DFT results

Task: estimate the r2SCAN result for Pb2ZrSnO6 (Amm2, orthorhombic).
Answer: configurational energy (Pmm2 ordering taken as zero) -8.404 meV per atom

Task: estimate the PBE+D3(BJ) result for Sb4SSe2Te3 (Cm, monoclinic) (+2% equibiaxial strain in (001), other strain components zero).
Answer: strain-induced change in total energy 5.646 meV per atom and average of the two in-plane principal stresses (tension taken as positive) 1.520 GPa

Task: estimate the EAM (force field) result for Fe3Co7 (Amm2, orthorhombic) (+2% biaxial strain parallel to (001)).
Answer: strain-induced change in total energy 5.828 meV per atom and average of the two in-plane principal stresses (tension taken as positive) 3.892 GPa

Q: What does HSE06@PBE give for Cd4S2SeTe (Cm) (+3% uniaxial strain along [010])?
A: The calculated smallest direct gap is 1.360 eV.